First-principles data

Si-H bond oxidation of SiH3-H by H2O2/NH3 in water, 3 extra waters included explicitly, relative to the preassociated etchant at 1 M, multistep oxidation path by ωB97M-V/SMD//B3LYP-D4 (remark: this method missed its lab check) -> gas-phase electronic part of the Gibbs energy barrier at 25 °C 96.5 kJ/mol, continuum solvation part of the Gibbs energy barrier at 25 °C -34.1 kJ/mol, zero-point part of the Gibbs energy barrier at 25 °C 6.8 kJ/mol, thermal enthalpy part of the Gibbs energy barrier at 25 °C -2.0 kJ/mol, entropic (-TΔS) part of the Gibbs energy barrier at 25 °C 44.8 kJ/mol